First-principles data

formula	symmetry	system	functional	remark	result
ZrTi2N4	Cmcm	Se substituting for N (next to 2 Ti and 2 Zr), 1 in 24	HISS	-	average DOS within approximately ±0.4 eV of the Fermi level 0.048 states/eV per atom
Ti3Se4	P6_3/m	substitutional N on the Se site (NSe) (6-fold site), dopant: N, 12.5%	PBEsol	-	average DOS within approximately ±0.4 eV of the Fermi level 0.604 states/eV per atom
SrIrZnO5	C2/c	neutral Sr-on-Zn antisite (SrZn), 32 atoms per supercell	r2SCAN	doubtful	average DOS within approximately ±0.4 eV of the Fermi level 0.202 states/eV per atom; spin polarisation of the electronic states near the Fermi level 28.66 %; net magnetic moment of the simulation cell (spin only) 11.96 Bohr magnetons
MoPtNi4	F-43m	substitutional Zn on the Ni site (ZnNi), 1/16 substitution	r²SCAN+rVV10	-	average DOS within approximately ±0.4 eV of the Fermi level 0.934 states/eV per atom
Ta3NbC2N2	P3m1	-	LDA	-	average DOS within approximately ±0.4 eV of the Fermi level 0.588 states/eV per atom
HfFe4Pd	F-43m	neutral Pd-on-Hf antisite (PdHf), 24 atoms per supercell	r2SCAN	-	average DOS within approximately ±0.4 eV of the Fermi level 0.676 states/eV per atom; spin polarisation of the electronic states near the Fermi level -53.91 %; net magnetic moment of the simulation cell (spin only) 41.3 Bohr magnetons; maximum site-projected spin moment 2.764 Bohr magnetons
Mn2RhGa	F-43m	Ge substituting for Ga, 1 in 8	r2SCAN	not the ground state	average DOS within approximately ±0.4 eV of the Fermi level 0.309 states/eV per atom; spin polarisation of the electronic states near the Fermi level 30.67 %; net magnetic moment of the simulation cell (spin only) 65.02 Bohr magnetons; maximum site-projected spin moment 4.011 Bohr magnetons
MoPd6Al	P4/mmm	Ta substituting for Mo, 1 in 4	LDA	-	average DOS within approximately ±0.4 eV of the Fermi level 0.642 states/eV per atom; spin polarisation of the electronic states near the Fermi level 11.02 %; net magnetic moment of the simulation cell (spin only) 1.968 Bohr magnetons; maximum site-projected spin moment 0.670 Bohr magnetons
Ba2AgIn3Sn4	P-4m2	-	optB88-vdW	-	average DOS within approximately ±0.4 eV of the Fermi level 0.384 states/eV per atom
Ca5As3	P6_3/mcm	substitutional Ta on the Ca site (TaCa) (14-fold site), 1/20 substitution	GAM	-	average DOS within approximately ±0.4 eV of the Fermi level 0.437 states/eV per atom
CuTiZrS4	Imma	neutral Cu vacancy (VCu), 28 atoms per supercell	HSE06	-	average DOS within approximately ±0.4 eV of the Fermi level 0.347 states/eV per atom
InAl3B4As8	Cm	-	HISS	-	average DOS within approximately ±0.4 eV of the Fermi level 0.020 states/eV per atom
NbPd2Al3	P4/mmm	Hf substituting for Nb, 1 in 4	HISS	-	average DOS within approximately ±0.4 eV of the Fermi level 0.279 states/eV per atom
Hf2MoPd	P4/mmm	substitutional W on the Mo site (WMo), 1/8 substitution	r2SCAN	-	average DOS within approximately ±0.4 eV of the Fermi level 0.644 states/eV per atom
Ca2BiAs	P4/mmm	neutral Bi vacancy (VBi), 32 atoms per supercell	r2SCAN	-	average DOS within approximately ±0.4 eV of the Fermi level 0.414 states/eV per atom
Ta3W5	Im-3m	neutral W-on-Ta antisite, 32-atom cell	r2SCAN	-	average DOS within approximately ±0.4 eV of the Fermi level 0.480 states/eV per atom
Au6AgSn8	R-3	-	SCAN	-	average DOS within approximately ±0.4 eV of the Fermi level 0.379 states/eV per atom
Nb6CP2	C2/m	neutral Nb vacancy (VNb) (15-fold site), 27 atoms per supercell	HSEsol	-	average DOS within approximately ±0.4 eV of the Fermi level 0.336 states/eV per atom
YPdGa2Al4	P4/mmm	neutral Al-on-Y antisite (AlY), 32 atoms per supercell	PBEsol	-	average DOS within approximately ±0.4 eV of the Fermi level 0.272 states/eV per atom
YbPd2Pt	P4/mmm	-	PBEsol	-	average DOS within approximately ±0.4 eV of the Fermi level 4.512 states/eV per atom; polycrystalline shear modulus in the Voigt-Reuss-Hill approximation 60.73 GPa; VRH-averaged elastic modulus E 161.4 GPa; energy of mixing ΔE_mix (reference states: YbPt3 and YbPd3, both in space group Pm-3m) -6.699 meV/atom; νH 0.329; longitudinal sound velocity vl (polycrystalline) 4.029 km s⁻¹
Hf5Si4	P41212	Ta substituting for Hf (6-fold site), 1 in 20	optPBE-vdW	-	average DOS within approximately ±0.4 eV of the Fermi level 0.486 states/eV per atom
Rh7Co2	P-31m	-	PBEsol	not the ground state	average DOS within approximately ±0.4 eV of the Fermi level 1.457 states/eV per atom; spin polarisation of the electronic states near the Fermi level 1.16 %; maximum site-projected spin moment 1.604 Bohr magnetons
BaAg2IrF8	P2/m	neutral F vacancy (VF) (2-fold site), 36 atoms per supercell	r²SCAN+D3(BJ)-ATM	doubtful: the average over energy may be far from the value at the Fermi level itself, and can even change the other way	average DOS within approximately ±0.4 eV of the Fermi level 0.265 states/eV per atom
TaNb2WS8	P-6m2	substitutional Se on the S site (SeS) (site 3 of 4), 1/32 substitution	r²SCAN+rVV10+SOC	doubtful: the cells may differ in a second way, such as a distortion that only some of them made, so their differences needn't come from the stated change	average DOS within approximately ±0.4 eV of the Fermi level 0.477 states/eV per atom